rhombohedral copper(II) sulfide in R3m, no. 160 | DFT-HSE06 | computed energy band gap: 0.00 eV